Calculated properties

Ga$_2$SbP in P-4m2 / SCAN (remark: doubtful: it includes the strain energy of another functional's geometry) / mixing enthalpy with respect to F-43m GaSb and F-43m GaP 80.63 meV per atom
Ga$_4$SbP$_3$ in P-43m / r²SCAN+D4 / mixing enthalpy with respect to F-43m GaSb and F-43m GaP 66.44 meV per atom